{"compound": "Au₂Ag₇", "space_group": "P3̄1m, trigonal", "system": "Ni_Au defect, 16.7% Ni-doped", "method": "vdW-DF", "remark": "doubtful", "density of states within about 0.4 eV of the Fermi level [states/eV per atom]": 0.298}
{"compound": "Cd₈La₂LiZn", "space_group": "Pmm2, orthorhombic", "method": "vdW-DF2", "density of states within about 0.4 eV of the Fermi level [states/eV per atom]": 0.538}
{"compound": "SrTaIr₂Al", "space_group": "I4̄m2, tetragonal", "system": "Si_Al defect, 1/5 substitution", "method": "DFT (PBEsol)", "density of states within about 0.4 eV of the Fermi level [states/eV per atom]": 0.743}
{"compound": "CoNiGe₄", "space_group": "Fmmm, orthorhombic", "method": "DFT (r2SCAN)", "density of states within about 0.4 eV of the Fermi level [states/eV per atom]": 0.366}
{"compound": "lacunar spinel V₄AlS₈", "space_group": "F4̄3m, cubic", "method": "r2SCAN+D3(BJ)", "density of states within about 0.4 eV of the Fermi level [states/eV per atom]": 0.641}
{"compound": "Mg₃Y₃PdGa₂", "space_group": "P31m, trigonal", "method": "DFT (PBEsol)", "density of states within about 0.4 eV of the Fermi level [states/eV per atom]": 0.736}
{"compound": "Co₂HfSi₂", "space_group": "I4/mmm, tetragonal", "system": "Ir_Hf defect, 11.1% Ir-doped", "method": "hybrid DFT (HSE06)", "density of states within about 0.4 eV of the Fermi level [states/eV per atom]": 0.297}
{"compound": "Ta₂TiC₂Si", "space_group": "I4mm, tetragonal", "method": "DFT (r2SCAN)", "density of states within about 0.4 eV of the Fermi level [states/eV per atom]": 0.284}
{"compound": "Pt₃Cu₂Al₁₀", "space_group": "I4/mmm, tetragonal", "system": "Zn_Cu defect, 1/4 substitution", "method": "hybrid DFT (HSE06)", "density of states within about 0.4 eV of the Fermi level [states/eV per atom]": 0.311}
{"compound": "Hf2Ni2Au", "space_group": "P4/mbm", "method": "DFT (r2SCAN)", "density of states within about 0.4 eV of the Fermi level [states/eV per atom]": 0.579}
{"compound": "Ba₃Al₅", "space_group": "P6₃/mmc, hexagonal", "method": "DFT (r2SCAN)", "density of states within about 0.4 eV of the Fermi level [states/eV per atom]": 0.426}
{"compound": "MnCoNi2", "space_group": "P4/mmm", "method": "DFT (PBEsol)", "density of states within about 0.4 eV of the Fermi level [states/eV per atom]": 1.354, "spin polarisation near the Fermi level [%]": 20.19, "largest spin moment on one atom [μB]": 2.586}